Computed values

Compound  Symmetry  Theory  Result
AgTa₃O₈  #72  r2SCAN shifted to the HSE06 gap  refractive index n (λ → ∞) 2.27; high-frequency dielectric constant 5.14; index of refraction at 589 nm 2.33; double refraction at long wavelengths 0.085; birefringence at a wavelength of 589 nm 0.104; Abbe's number 27
FePt₆Zn₅  #71  DFT (r2SCAN)  n(Fe 3d) per atom summed over filled states 6.4; occupied Fe 3d band center relative to the Fermi level -3.97 eV; n(Pt 5d) per atom summed over filled states 9.3; occupied Pt 5d band center relative to the Fermi level -3.52 eV; n(Zn 3d) per atom summed over filled states 10; occupied Zn 3d band center relative to the Fermi level -7.46 eV